{"compound": "V₃Co", "space_group": "Pm3̄n", "system": "biaxially strained by -1% in the (110) plane", "method": "HSE", "density of states N(E) averaged over approximately EF ± 0.2 eV [states/eV per atom]": 0.343, "elastic strain energy [meV/atom]": 3.371, "mean in-plane stress (negative in compression) [GPa]": -4.530}
{"compound": "Ti₃Mo₄", "space_group": "I4/mmm", "method": "vdW-DF2", "density of states N(E) averaged over approximately EF ± 0.2 eV [states/eV per atom]": 1.188}